Calculated properties

We ran PBEsol on HSE06 geometries on a magnesium–vacancy defect pair (Mg_Ti–V_O) in rutile (TiO2) (charge +1, spin 1/2, about C1 symmetry, nucleus: Ti with 5 O at 1.75 to 1.99 Å, 1.99 Å from the atom with the most spin) (remark: this charge is never the stable one) and found that its ⁴⁷Ti Fermi contact term a_iso is 3.05 MHz, its ⁴⁷Ti anisotropic hyperfine coupling b (A∥ = a + 2b) is -0.08 MHz, its CQ(⁴⁷Ti) is 51.8 MHz and its N↑ − N↓ in the atom's Voronoi cell is -0.025 electrons.